DFT results

Within HSE06 ΔSCF on r2SCAN+rVV10 geometries, a C atom (in C4H8O; bonded to 2 H and 2 C; one of 2 alike) of reacted butanal (turned into C4H9O2 (with OH from the slab, on Si)) on hydroxylated α-cristobalite SiO₂(101) (single silanols, 4.9 OH/nm²) (0.61 nm⁻² coverage) (remark: not checked against measurements; other products may be lower) is found to have a core-level C 1s binding-energy shift (relative to C bonded to 2 H and 2 C in gaseous butanal, 1.52 and 1.52 Å from its heavy neighbours) of -0.74 eV.
Within PBEsol ΔSCF on r2SCAN+rVV10 geometries, a C atom (in CH3; bonded to 3 H, and to Ru of the surface) of the adsorbed product of the step Pt(MeCp)Me3 → Pt(MeCp)Me2* + Me* on Ru(0001) with a quarter monolayer of atomic oxygen adsorbed at hcp hollows in a (2×2) arrangement (0.99 nm⁻² coverage) (remark: not checked against measurements; the product may have lower forms) is found to have a core-level C 1s binding-energy shift (relative to C bonded to 3 H and C in gaseous Pt(MeCp)Me3, after adding the adsorbate-free surface's work function) of -2.81 eV.
A C atom (bonded to N and 2 C; C-N 1.37 Å, C-C 1.41 to 1.45 Å) of intact adsorbed benzotriazole on clean RuAl(110) (1.00 nm⁻² coverage) was studied in PBEsol ΔSCF on r2SCAN+rVV10 geometries (remark: not checked against measurements), where its core-level C 1s binding-energy shift (relative to C bonded to N and 2 C in gaseous benzotriazole, 1.38, 1.40 and 1.41 Å from its heavy neighbours, after adding the adsorbate-free surface's work function) equals -1.40 eV.
Within r2SCAN ΔSCF on r2SCAN+rVV10 geometries, a C atom (in CH3O3S; bonded to 3 H and S) of reacted MeSO3H (split into CH3O3S (on Mo) and H (on O)) on Mo(110)-(2×1)-O (θ = 1/2, 3-fold hollow sites) (0.89 nm⁻² coverage) (remark: not checked against measurements; other products may be lower; the hole is probably overscreened in this small cell) is found to have a core-level C 1s binding-energy shift (relative to C bonded to 3 H and S in gaseous MeSO3H, after adding the adsorbate-free surface's work function) of -0.83 eV and a final-state (screening) part of the C 1s shift (relative to C bonded to 3 H and S in gaseous MeSO3H, after adding the adsorbate-free surface's work function) of -1.78 eV.
Within PBEsol ΔSCF on r2SCAN+rVV10 geometries, a C atom (bonded to 3 H and C; one of 3 alike) of intact adsorbed AlEt3 on amorphous HfO2 with 6.7 OH per nm² (coverage 0.84 per nm²) (remark: not checked against measurements; one small patch, and a learned potential made the glass) is found to have an EB(C 1s) − EB(C 1s of C bonded to 3 H and C in gaseous AlEt3) of -1.65 eV.
A C atom (bonded to O and Co; C-O 1.18 Å, C-Co 1.67 Å) of intact adsorbed CoCp(CO)2 on amorphous Al2O3 with 7.2 F per nm² (coverage 0.90 per nm²) was studied in r2SCAN ΔSCF on r2SCAN+rVV10 geometries (remark: not checked against measurements; one small patch, and a learned potential made the glass; the surface is metastable, as it has a lower form; a bond of the surface opens), where its core-level C 1s binding-energy shift (relative to C bonded to O and Co in gaseous CoCp(CO)2) equals 0.65 eV, its initial-state part of the C 1s shift (relative to C bonded to O and Co in gaseous CoCp(CO)2) equals 1.85 eV and its final-state (screening) part of the C 1s shift (relative to C bonded to O and Co in gaseous CoCp(CO)2) equals -1.20 eV.
A C atom (in C8H10O2Ru; bonded to 3 C and Ru; one of 2 alike) of the adsorbed product of the step Ru(dmbd)(CO)3 → Ru(dmbd)(CO)2* + CO* (dmbd = 2,3-dimethylbutadiene) on pristine Ta(110) (0.81 nm⁻² coverage) was studied in r2SCAN ΔSCF on r2SCAN+rVV10 geometries (remark: not checked against measurements; the product may have lower forms; a charge-transfer final state, so the main line may lie higher), where its core-level C 1s binding-energy shift (relative to C bonded to 3 C and Ru in gaseous Ru(dmbd)(CO)3, after adding the adsorbate-free surface's work function) equals -1.38 eV and its final-state (screening) part of the C 1s shift (relative to C bonded to 3 C and Ru in gaseous Ru(dmbd)(CO)3, after adding the adsorbate-free surface's work function) equals -2.07 eV.
Within PBEsol ΔSCF on r2SCAN+rVV10 geometries, a C atom (bonded to 3 H and P; one of 3 alike) of intact adsorbed PMe3 on pristine Cu(111) (1.14 nm⁻² coverage) (remark: not checked against measurements; the hole is probably overscreened in this small cell) is found to have a core-level C 1s binding-energy shift (relative to C bonded to 3 H and P in gaseous PMe3, after adding the adsorbate-free surface's work function) of -0.56 eV.
Within PBEsol ΔSCF on r2SCAN+rVV10 geometries, a C atom (bonded to 3 H and N; one of 6 alike) of intact adsorbed Al(NMe2)3 on adsorbate-free Si(100) with buckled Si-Si dimers in a p(2×2) arrangement (0.85 nm⁻² coverage) (remark: not checked against measurements) is found to have an Eb(C 1s) − Eb(1s of C bonded to 3 H and N in gaseous Al(NMe2)3) of -0.29 eV.
A C atom (bonded to 2 H, C and S) of intact adsorbed EtSH on clean NiSi(010) surface (indexed in Pnma with b as the shortest axis) (0.89 nm⁻² coverage) was studied in RPBE ΔSCF on r2SCAN+rVV10 geometries (remark: not checked against measurements; the thin slab distorts; the surface is metastable, as it has a lower form; at best metastable, as a reacted form is lower), where its core-level C 1s binding-energy shift (relative to C bonded to 2 H, C and S in gaseous EtSH, after adding the adsorbate-free surface's work function) equals -1.41 eV.
A C atom (in C6H19N2Si, which has no bond to the surface; bonded to 3 H and Si; C-Si 1.87 Å) of reacted SiMe2(NMe2)2 (turned into C6H19N2Si (with H from the slab, with no bond to the surface)) on TiN(111) slab capped by a complete O plane in place of the next N plane, with one O–H bond per three capping O atoms (1.08 nm⁻² coverage) was studied in RPBE ΔSCF on r2SCAN+rVV10 geometries (remark: not checked against measurements; an idealized termination; other products may be lower; a charge-transfer final state, so the main line may lie higher), where its ΔBE(C 1s) vs. C bonded to 3 H and Si in Me2Si(NMe2)2(g) after adding Φ of the adsorbate-free surface equals -0.05 eV.
Within RPBE ΔSCF on r2SCAN+rVV10 geometries, a C atom (bonded to H and 2 C) of intact adsorbed MgCp2 on pristine Rh(111) (1.01 nm⁻² coverage) (remark: not checked against measurements; partly dissociated, with a bond stretched by over 18%; at best metastable, as a reacted form is lower) is found to have a core-level C 1s binding-energy shift (relative to C bonded to H, 2 C and Mg in gaseous MgCp2, after adding the adsorbate-free surface's work function) of -0.99 eV.
A C atom (bonded to 3 H and C) of intact adsorbed acetic acid on hydroxylated (0001) slab of wurtzite ZnO (bridging OH: 5.6 nm⁻²) (0.92 nm⁻² coverage) was studied in r2SCAN ΔSCF on r2SCAN+rVV10 geometries (remark: not checked against measurements; the slab has an unscreened polarization field; at best metastable, as a reacted form is lower; a bond of the surface opens), where its ΔEB(C 1s) relative to C coordinated by 3 H and one C in AcOH gas equals -3.53 eV, its ΔBE_initial-state(C 1s) vs. C bonded to 3 H and C in AcOH(g) equals -2.14 eV and its relaxation contribution to the C 1s chemical shift, referenced to carbon bonded to 3 H and one C in the free AcOH molecule equals -1.39 eV.
Within r2SCAN ΔSCF on r2SCAN+rVV10 geometries, a C atom (bonded to H and 2 C) of intact adsorbed acetylacetone (enol) on hydroxylated monoclinic ZrO2(-111), with 4.5 bridging OH per nm² (coverage 0.75 per nm²) (remark: not checked against measurements; at best metastable, as a reacted form is lower; a bond of the surface opens) is found to have a C 1s core-level shift (CLS) referenced to the C with H and 2 C as bonded neighbors in an isolated Hacac molecule of -0.94 eV, an initial-state part of the C 1s shift (relative to C bonded to H and 2 C in gaseous Hacac) of 0.41 eV and a final-state (screening) part of the C 1s shift (relative to C bonded to H and 2 C in gaseous Hacac) of -1.35 eV.
Within HSE06 ΔSCF on r2SCAN geometries, substitutional Cl on the C site (Cl_C) in 4H-CSi (4H polytype, charge -1, on the C site with 4 Si at 1.88 to 1.90 Å, atom: C with 4 Si at 1.86 to 1.89 Å, 5.4 Å from the defect) (remark: such values missed their lab check) is found to have a C 1s binding energy shift with respect to the corresponding site in the pristine bulk of -0.48 eV and a C 1s BE shift referenced to the mean over C sites in the pristine host of -0.51 eV.
Within HSE06 ΔSCF on r2SCAN+rVV10 geometries, a C atom (bonded to H, 2 C and Co; one of 5 alike) of intact adsorbed CoCp(CO)2 on bare a-InGaZnO₄ surface (0.86 nm⁻² coverage) (remark: not checked against measurements; one small patch, and a learned potential made the glass; a bond of the surface opens) is found to have a core-level C 1s binding-energy shift (relative to C bonded to H, 2 C and Co in gaseous CoCp(CO)2) of -0.02 eV.